| compound | space group | system | functional | remark | result |
|---|---|---|---|---|---|
| titanium silicon carbide | P6₃/mmc, no. 194 | Mo hopping between interstitial positions | HSE06 on r2SCAN geometries | not checked against measurements; a hybrid on so coarse a k-mesh is unreliable in a metal | in-plane migration barrier, (001) plane 0.64 eV |
| clean GaN(10-10) with adsorbed WCl₅ | - | coverage 1.01 per nm², reacted: split into WCl4 (on Ga and N) and Cl (on Ga), 1 W-Cl bond opened | r2SCAN+rVV10 | not checked against measurements; other products may be lower | reactive adsorption energy from the gas (negative if exothermic) -4.64 eV |
| the reaction (CH3)2NNH2* → N(CH3)2* + NH2* on Mo(110) precovered with 2.7 CH2CHCH2 per nm² | - | 1.12 nm² cell | RPBE//rev-vdW-DF2 | the layer rearranges into a higher form than its reference, and a lower one may exist; any barrier to entering the layer is left out | ETS relative to the gas-phase reactant 0.68 eV |
| α-cristobalite SiO₂ (101) with silanol number αOH = 4.9 nm⁻² (single silanols) | - | N atom (in CH5InN; bonded to 2 H and In; accepting an H bond from O) of the adsorbed product of the step O-InMe2* + NH3 → O-InMe(NH2)* + CH4 (earlier: InMe3 binds at O-H and loses Me as CH4), at a coverage of 0.61/nm² | r2SCAN+rVV10 | the product may have lower forms | shortest N–H bond length 1.01 angstrom; maximum bond distance r_max(N–H) 1.02 angstrom; N–In bond length 2.10 angstrom; accepted H-bond length (H···acceptor, O donor) 1.60 angstrom; height above the topmost non-hydrogen atom of the adsorbate-free surface 1.2 angstrom |
| wurtzite aluminum nitride | P6₃mc, no. 186 | complex of Ge incorporated on the Al sublattice and Zr incorporated on the Al sublattice (Ge_Al–Zr_Al), charge +1, spin 1/2, about Cs symmetry, nucleus: N with 1 Ge at 1.89 Å and 3 Al at 1.91 to 1.93 Å, 5.02 Å from the atom with the most spin | PBEsol on HSE06 geometries | this charge is never the stable one | ¹⁴N isotropic hyperfine coupling constant 10.4 MHz; ¹⁴N anisotropic hyperfine constant b (A∥ = a + 2b) 0.49 MHz; ¹⁴N quadrupole coupling constant e²qQ/h 1.73 MHz; integrated spin magnetization in the atom's Voronoi volume 0.013 electrons |
| pre-reactive complex of the abstraction SiCl(CH₃)₃ + O → SiCl(CH₂)(CH₃)₂ + OH in the gas phase | - | S = 1 | PW6B95-D3(BJ)//ωB97X-D3(BJ) | not checked against measurements | enthalpy at 298 K with respect to the infinitely separated reactants -8.6 kJ/mol |
| amorphous In-Ga oxide (In:Ga = 1:5) | - | O atom (neighbours Ga at 1.83 Å (which has 4 O), Ga at 1.86 Å (4 O), In at 2.07 Å (5 O)), defect-free, quenched sample 6 | HSE06 ΔSCF on r2SCAN geometries | not checked against measurements; a learned potential made the glass | O 1s chemical shift in binding energy, referenced to the average of all O sites in the defect-free film -0.04 eV |
| RuOF₄* dissociation to RuOF₃* + F* on Zn/Ru(0001) with 15.7 Zn atoms/nm² | - | in-plane cell area 1.02 nm² | optB88-vdW//rev-vdW-DF2 | the same calculation in rev-vdW-DF2 missed its lab check on clean surfaces' barriers; an adsorbed state may be short-lived; the barrier may be far too high, as the path may not begin at the reactant's lowest pose | transition-state energy relative to the adsorbed reactant 0.44 eV |
| Zr-substituted GaN (P63mc, Ga-site dopant fraction 1.39%, dopant density 6.1×10²⁰ cm⁻³) | - | periodic charge-neutral doping, pristine r2SCAN lattice constants, SOC not included | DFT (r2SCAN) | not checked against measurements | EF − EC (rigid-band approximation, undoped host at the same electron concentration) 0.968 eV; electronic density of states at EF from the undoped band structure, rigidly filled with the same number of conduction electrons 1.3e+21 per eV per cm³ |
| surface reaction N₂O(ads) → NO(ads) + N(ads) on Rh(111) precovered with 1.9 ethylcyclopentadienyl groups per nm² | - | in-plane cell area 1.57 nm² | RPBE//rev-vdW-DF2 | not checked against measurements | reaction energy with each species adsorbed separately -1.66 eV |
| Ir | Fm-3m | cleavage through a sheet of Hf on Ir sites in the (111) plane, 3.91 Hf per nm² or 1 per 4 primitive cells of the plane, neutral cell, cut between atomic planes 2.22 Å apart | DFT (r2SCAN) | not checked against measurements | relaxed work of separation W_sep (both surfaces combined) 5.00 J m-2 |
| alpha-aluminum oxide | R-3c, no. 167 | Ni incorporated on the Al sublattice (Ni_Al), charge -1, spin 1, about C3 symmetry, nucleus: O with 3 Al at 1.81 to 1.92 Å and 1 Ni at 1.98 Å, 1.98 Å from the atom with the most spin, mean of 6 alike | r2SCAN on HSE06 geometries | - | nuclear quadrupole coupling constant of ¹⁷O 2.17 MHz; integrated spin magnetization in the atom's Voronoi volume 0.052 electrons |